Simulation summary

At the transition-state theory on ωB97M-V//r2SCAN+rVV10 level, the reaction HfCl4 → HfCl3* + Cl* (opening one of the surface's Si-Si bonds) on Si(100) (2×1) reconstructed surface with every dimer atom capped by one Cl (1.18 nm² cell, gas at 10 Pa) (remark: r2SCAN+rVV10 missed its lab check on sticking probabilities; a higher saddle may lie on the way; a lower path may exist; the saddle covers only part of the step; with estimated vibrations) shows a log10 of the rate constant from the adsorbed state in s⁻¹ at 250 °C of -9.5.